Computed values

| formula | symmetry | system | functional | result |
|---|---|---|---|---|
| Sr₃Au₂Zn₃ (010) surface | Cmcm, No. 63 | - | r2SCAN meta-GGA | work function Φ 2.7 eV |
| Cu₂BeSiTe₄ | I-4, No. 82 | - | derived from HSE06, and from the study of doping limits (r²SCAN+rVV10, against HSE06's band edges) | energy difference between the n-type and p-type doping limits 0.73 eV |
| PrNiGe | I4₁md, No. 109 | - | r2SCAN meta-GGA | volumetric mass density 7.35 g cm⁻³; energy relative to competing phases -29 meV/atom; density of states at the Fermi energy 0.75 per eV per atom |
| Lu₄InN₃ | P6₃/mmc, No. 194 | V_{N}⁰ | r2SCAN meta-GGA | net magnetic moment of the vacancy supercell relative to the pristine supercell 0.00 μ_B |